DFT results

| Compound | Case | Theory | Remark | Result |
|---|---|---|---|---|
| gaseous MoCl3(NCMe)⁻ | triplet, rearranged, anion of: (acetonitrile)trichloromolybdenum | B2GP-PLYP-D3(BJ)//ωB97X-D3(BJ) | - | quintet-state electronic energy with respect to the triplet state 0.36 eV |
| rutile stannic oxide | (V_Sn + Nb_Sn) complex, in the lowest-lying minimum on its diffusion path | DFT (PBEsol) | not checked against measurements | lowest principal value of the elastic dipole tensor for q = -3, EF = E_VBM (positive = expansive) 3.4 eV; intermediate principal value of the elastic dipole tensor (positive = expansive) for charge state -3, Fermi level at the VBM 9.0 eV; largest elastic dipole eigenvalue at charge -3, Fermi energy at the valence-band maximum (positive if the lattice expands) 9.8 eV |